DFT results

When Br trapped at a vacancy of Mo in MoN (Pnma) (Br next to 5 Mo and 6 N, host N displaced off the lattice sites) is calculated with r2SCAN, the Br Bader charge is -0.44 e and the Br Bader volume is 16.7 Å3.